Hf8Pd3Cu (P4/mmm)
functional: DFT (r2SCAN)
remark: metallic, and in good metals electrons carry most of the heat
bulk over shear modulus: 2.53
longitudinal sound speed: 4.02 km/s
transverse sound speed: 2.04 km/s
mean sound speed: 2.29 km/s
Debye temperature: 255 K
minimum lattice thermal conductivity: 0.63 W/(m K)

V5Cr4Fe (P4/mmm)
functional: DFT (r2SCAN)
nearest neighbours (V–Cr): 2.53 Å
nearest neighbours (V–Fe): 2.54 Å

Bi2 Pd3 Pt2 (C2/m)
functional: DFT (r2SCAN)
width of hyperbolic range: 0.00 eV
mean interband ε2 from 800 to 2500 nm: 46

S1 Se3 Sn2 (Pmn2_1)
functional: r2SCAN+rVV10
band centre from the valence band top (filled shells, S 3p): -2.23 eV